Calculated properties

r²SCAN+rVV10 predicts that tetragonal MnPd (001)/tetragonal YSi2 (001) has a work of separation of 4.16 J/m² and a contact potential of 0.16 eV.
r²SCAN+SOC predicts that InRuO4 (space group P2/c, #13) has an orbital moments (spins along [1 0 −0.46], Ru) of -0.015 μB and an orbital moments (spins along b, Ru) of -0.019 μB.
r²SCAN+SOC gives Fr2OsCl6 (space group Fm-3m) a magnetic anisotropy constant of -1.94 MJ/m³ and a magnetic anisotropy energy of -3.3 meV per magnetic atom.
r²SCAN predicts that SrLaAgAu (space group Amm2) has a quadrupole coupling size (Au) of 222 MHz and a highest NQR line (Au) of 126 MHz.
r²SCAN+SOC predicts that YZr3Co8 (space group R3m, #160) has an orbital moments (spins along c, Y) of -0.014 μB and an orbital moments (spins along a, Y) of -0.013 μB.
r²SCAN predicts that BaPtZn (space group Pnma, #62) has a field gradient Vzz (Pt) of 15.7 ×10²¹ V/m² and a field gradient's asymmetry (Pt) of 0.29.
r²SCAN predicts that Ti5AuGa2 (space group I4/mcm, #140) (remark: With all its spins parallel, the crystal lies 6.8 meV per spin above this order in r2SCAN, which is far more than in the model. So its spins don't follow the model, and none of these values can be relied on) has a Curie Weiss temperature of 552 K.
r²SCAN+SOC gives MnNiAl2 (space group P4/mmm) an orbital moments (spins along c, Mn) of 0.018 μB and an orbital moments (spins along a, Mn) of 0.012 μB.
r²SCAN with HSE06 band edges predicts that zirconium on the hafnium site (Zr_Hf) in orthorhombic-I hafnium oxide (space group Pbca, #61) (at the chemical potential limit most favorable to the defect) (remark: further charges may be stable) has a formation energy with Fermi level at valence band top (charge 0) of 0.05 eV, a formation energy with Fermi level at valence band top (charge -1) of 6.04 eV and a formation energy with Fermi level at valence band top (charge -2) of 12.30 eV.
a learned potential predicts that non-crystalline Sb0.22Se0.242S0.538 (remark: the network and its density may be an artifact of the potential) has a mean coordination of 2.257.
HSE06+SOC predicts that InAs/In0.3125Ga0.6875As0.3125Sb0.6875 on InAs(001) has an electron barrier from the first layer into the second of 0.526 eV and a calculated second layer's gap of 0.342 eV.
r²SCAN gives La2AuC2 (space group C2/c, #15) a field gradient Vzz (Au) of 11.6 ×10²¹ V/m² and a field gradient's asymmetry (Au) of 0.74.
r²SCAN gives SrFeAuP (space group P4/nmm, #129) a field gradient Vzz (Au) of 42.7 ×10²¹ V/m², a field gradient's asymmetry (Au) of 0.07, a quadrupole coupling size (Au) of 565 MHz, a highest NQR line (Au) of 283 MHz and a field gradient's asymmetry (P) of 0.18.
r²SCAN predicts that Y5Au2 (space group C2/c, #15) has a field gradient Vzz (Au) of 19.2 ×10²¹ V/m², a field gradient's asymmetry (Au) of 0.81, a quadrupole coupling size (Au) of 254 MHz and a highest NQR line (Au) of 140 MHz.
r²SCAN gives Mg2In3Sn (space group Fmmm, #69) an energy above hull of 54 meV/atom.
r²SCAN+rVV10 gives Au-197 Moessbauer spectrometry of C18H13AuFP (space group P-1, #2) a quadrupole splitting (Au) of -8.75 mm/s, a field gradient Vzz (Au) of -82.0 ×10²¹ V/m² and a field gradient's asymmetry (Au) of 0.18.
r²SCAN shifted to the HSE06 gap gives AcFeIO6 (space group P312) a refractive index at 589 nm of 1.02.
r²SCAN predicts that La4RhPt (space group C2/c, #15) has a field gradient Vzz (Pt) of 22.7 ×10²¹ V/m² and a field gradient's asymmetry (Pt) of 0.78.
r²SCAN gives La4Ir2Sn3Ge2 (space group C2/m, #12) a field gradient Vzz (Ir) of 17.0 ×10²¹ V/m², a field gradient's asymmetry (Ir) of 0.37, a quadrupole coupling size (Ir) of 335 MHz and a highest NQR line (Ir) of 171 MHz.
HSE06+SOC gives holes in Cd5SeS4 (space group R3m) a highest power factor over relaxation time (with a coefficient of at least 100 microvolt per K, 900 K) of 14 ×10¹⁰ W/(m K² s).
HSE predicts that BaRuO4F (space group P-1, #2) has a sizes of the largest moments within atomic spheres (Ru) of 0.38 μB and a sizes of the largest moments within atomic spheres (O) of 0.12 μB.
r²SCAN+SOC predicts that Mn2PdZn9 (space group C2/m) has an orbital moments (spins along b, Mn) of 0.011 μB and an orbital moments (spins along [1 0 0.94], Mn) of 0.008 μB.
r²SCAN with HSE06 band edges predicts that chlorine on the oxygen site (Cl_O) in zinc orthostannate (space group Cmmm, #65) (4g (0.25, 0, 0), in the defect's most favourable growth limit) (remark: further charges may be stable) has a formation energy with Fermi level in mid gap of 0.27 eV.
r²SCAN gives Ba3Mg2Ga4 (space group C2/m, #12) an energy of formation of -0.4 eV per atom.